Simulation summary

formula	symmetry	theory	result
BaNiSn2	R-3m, No. 166	r2SCAN	lattice constant a 4.388 Å; lattice constant c 19.54 Å; density 6.629 g/cm³; mean distance to the nearest neighbour 2.877 Å; shortest distance between two atoms 2.670 Å
Ti6IrNi	Pm-3, No. 200	r2SCAN	lattice constant a 4.963 Å; density 7.309 g/cm³; mean distance to the nearest neighbour 2.521 Å; mean distance from Ni to its 12 nearest neighbours 2.764 Å